DFT results

| formula | system | method | remark | C 1s core-level shift with respect to C bound to 3 H and one C in gas-phase acetylacetone, 1.49 Å from its non-hydrogen neighbour [eV] |
|---|---|---|---|---|
| SiO2(101) (α-cristobalite, 4.9 Si–CH3 nm⁻²) | C atom (in C5H8O2; bonded to 3 H and C; one of 2 alike) of reacted acetylacetone (enol) (turned into C6H11O2 (with CH3 from the slab, on Si)), adsorbate coverage of 0.61 per nm² | HSE06 ΔSCF on r2SCAN+rVV10 geometries | not checked against measurements; other products may be lower | -1.74 |